Fe₅Co₄Pt₂Ni₃ [P4mm, no. 99], -3% [001] uniaxial strain by GGA-PBE → volume 12.0 Å³/atom
BaCaMn₂Bi₄ [P4mm, no. 99] by SevenNet-l3i5 (machine-learned potential) (remark: not the ground state) → lowest zone-center optical phonon frequency (negative if imaginary) -25.20 cm^-1
Zn₃MnO₄ [Pm3̄m, no. 221] by MACE-MPA-0 (machine-learned potential) → shear modulus (VRH average) 53.04 GPa, modulus of elasticity (Hill average) 143.9 GPa, highest zone-center phonon frequency of the computed cell 508.4 cm^-1, ν_H 0.356, polycrystalline longitudinal sound velocity 6.203 km/s, v_t (polycrystal) 2.931 km/s
Cd₂VAsO₇ [C2/m, no. 12], C2/m chemical order, 100% hetero-pairs by PBE0 → computed band gap E_g 5.08 eV